| crystal | symmetry | functional | volumetric mass density [g cm⁻³] | decomposition energy ΔEd (compound minus competing phases) [meV atom⁻¹] |
|---|---|---|---|---|
| PbV4O9 | P4/n, #85 | r2SCAN+U | 5.00 | 26 |